When the point defect Y_Sc in a sheet of InScS₃ (1/4 substitution) is calculated with HSE12s, the calculated widest gap near the Fermi level is 3.220 eV and the calculated gap between filled and empty levels is 3.220 eV.

We ran DFT-PBEsol on VMn₂S₄ (C2/m) and found that its shortest distance between two atoms is 2.242 Å.